First-principles data

TiTaGe2Si2 (space group F222), (110) surface, 6.3 Å film by PET-MAD-S 1.6 (machine-learned potential) -> surface formation energy 1.8 J/m²
Al2NP (space group R3m, #160), (11-20) surface plane, slab thickness = 6.9 Å by PET-OMAD-S (machine-learned potential) -> surface formation energy 0.6 J/m²
Cr3GeN (space group P-421m, #113), (100) surface plane, slab thickness = 7.9 Å by PBE (remark: doubtful) -> surface formation energy 2.1 J/m²
Mg6SiGe2 (space group Immm, #71), (001) surface plane, slab thickness = 13.5 Å by PBEsol -> surface formation energy 0.9 J/m²
HfN (space group P63/mmc, #194), (10-10) surface plane, slab thickness = 8.2 Å by PET-OMat-S (machine-learned potential) -> surface formation energy 1.5 J/m²
TiO2 (space group Pnma, #62), (010) surface plane, slab thickness = 3.8 Å by Buckingham (force field) (remark: doubtful) -> surface formation energy 0.8 J/m² [lab value: TiO2 (rutile, P42/mnm): mean surface energy 2.2 J/m² (surface enthalpy)]
AlBN2 (space group Cm, #8), (010) surface plane, slab thickness = 8.1 Å by PBE (remark: doubtful: it includes the strain energy of another functional's geometry) -> surface formation energy 1.3 J/m²
TiNbC2 (space group R-3m), (11-20) surface, 9.3 Å film by PBEsol -> surface formation energy 3.7 J/m²
CeB6 (space group Pm-3m, #221), (111) surface plane, slab thickness = 7.1 Å by PET-OMat-S (machine-learned potential) -> surface formation energy 1.5 J/m²
MgSiO3 (space group R3c, #161), (11-20) surface plane, slab thickness = 7.3 Å by MACE-MPA-0 (machine-learned potential) -> surface formation energy 0.8 J/m²
GaInBAs3 (space group P3m1, #156), (11-20) surface plane, slab thickness = 5.9 Å by PET-MAD-S 1.6 (machine-learned potential) -> surface formation energy 0.5 J/m²
TiKPBr (space group R3m, #160), (11-20) surface plane, slab thickness = 3.8 Å by PET-OMat-S (machine-learned potential) -> surface formation energy 0.3 J/m²
MoTiN2 (space group P-3m1, #164), (10-10) surface plane, slab thickness = 7.4 Å by PET-MAD-S 1.6 (machine-learned potential) -> surface formation energy 2.1 J/m²
ordered Hf0.5Ti0.5O2 (space group C2/m, #12), (100) surface plane, slab thickness = 12.2 Å by PBE -> surface formation energy 1.4 J/m²
Ta2Ti (space group P-3m1, #164), (0001) surface plane, slab thickness = 8.5 Å by PBE (remark: doubtful: it includes the strain energy of another functional's geometry) -> surface formation energy 2.7 J/m²
Co2Mn (space group P-3m1, #164), (0001) surface plane, slab thickness = 11.8 Å by PBEsol (remark: doubtful: it includes the strain energy of another functional's geometry) -> surface formation energy 2.6 J/m²
BiZnCaF (space group P4/nmm, #129), (100) surface plane, slab thickness = 4.2 Å by r2SCAN -> surface formation energy 0.4 J/m²
m-HfO2, (001) surface plane, slab thickness = 10.3 Å by optB88-vdW -> surface formation energy 1.9 J/m²
PdNi (space group Pmmn), (001) surface, 16.2 Å film by SevenNet-0 (machine-learned potential) -> surface formation energy 1.4 J/m²
ordered Zr0.5Ti0.5Ge (space group P-6m2, #187), (11-20) surface plane, slab thickness = 4.0 Å by PBE -> surface formation energy 1.7 J/m²
TiGeSi (space group C2/c, #15), (001) surface plane, slab thickness = 10.9 Å by PBE -> surface formation energy 1.7 J/m²
ScLuP2 (space group P4/mmm, #123), (110) surface plane, slab thickness = 5.4 Å by PBEsol (remark: doubtful: it includes the strain energy of another functional's geometry) -> surface formation energy 0.9 J/m²
ordered Cd0.5Zn0.5Se (space group R3m, #160), (11-20) surface plane, slab thickness = 4.1 Å by PBEsol -> surface formation energy 0.3 J/m²
SnMo3 (space group P63/mmc, #194), (0001) surface plane, slab thickness = 4.7 Å by PET-OMat-S (machine-learned potential) -> surface formation energy 1.5 J/m²
marcasite FeS2 (space group Pnnm), (010) surface, 8.1 Å film by PBE (remark: doubtful) -> surface formation energy 1.2 J/m²
Hg2CdSe3 (space group P3m1, #156), (11-20) surface plane, slab thickness = 6.5 Å by PBEsol -> surface formation energy 0.3 J/m²
InSb, (110) surface plane, slab thickness = 7.0 Å by PBE+D3 -> surface formation energy 0.6 J/m²
TaB (space group Cmcm, #63), (001) surface plane, slab thickness = 6.3 Å by r2SCAN (remark: doubtful: it includes the strain energy of another functional's geometry) -> surface formation energy 3.6 J/m²
Ag, (001) surface plane, slab thickness = 8.0 Å by PET-OMAD-S (machine-learned potential) -> surface formation energy 1.2 J/m² [lab value: Ag (Fm-3m): mean surface energy 1.12 J/m² (solid at melting point)]
ZnCd2STe2 (space group P3m1, #156), (11-20) surface plane, slab thickness = 6.5 Å by PET-MAD-S 1.6 (machine-learned potential) -> surface formation energy 0.3 J/m²
galena (PbS) (space group Fm-3m, #225), (110) surface plane, slab thickness = 8.5 Å by LDA (VWN) (remark: doubtful: it includes the strain energy of another functional's geometry) -> surface formation energy 0.4 J/m²
Cs2SiF6 (space group Fm-3m, #225), (110) surface plane, slab thickness = 6.3 Å by PBEsol -> surface formation energy 0.1 J/m²